Calculated properties

β-Si3N4(0001) carrying OH at 6.0 per nm² and NH at 6.0 per nm², with 6.0 OH per nm² converted to Br (1.50 nm² cell) was studied in r²SCAN+rVV10 (remark: the starting surface has a lower form), where its surface-modification-induced change in vacuum level relative to the electrostatic potential at the slab center equals -0.13 eV.
Within HSE06//r²SCAN+rVV10, a rearranged form of fluorinated α-Al2O3(1-102), with terminal F and bridging F, after replacing 0.8 O per nm² by 2 F each (1.22 nm² cell) (remark: a rebuilt layer, which a real surface needn't reach) is found to have a surface-modification-induced change in vacuum level relative to the electrostatic potential at the slab center of 0.93 eV.
Within rev-vdW-DF2//r²SCAN+rVV10, initially unpassivated 4H-SiC(11-20) with 3.7 nm⁻² adsorbed O (1.07 nm² cell) (remark: a lower structure may exist; a rebuilt layer, which a real surface needn't reach; r2SCAN+rVV10 missed its lab check on level shifts) is found to have a surface-modification-induced change in vacuum level relative to the electrostatic potential at the slab center of 0.08 eV.